Simulation summary

DFT-PBEsol gives Pb₃Mg₂S₃Se₂ in No. 160 (remark: doubtful) a static dielectric constant of 49.3.
PET-OMAD-S (machine-learned potential) predicts that Ga₆NP₄As in No. 156 has a volume of 19.0 Å³/atom.
SCAN+rVV10 predicts that In₃AlN₃P in No. 156 has a volume of 16.4 Å³/atom.
DFT-PBEsol gives AuInTe2 in P1 (+1.6% biaxial strain in the (001) plane, other dimensions held) a lowest optical phonon at the zone centre (negative if imaginary) of 18.04 cm⁻¹.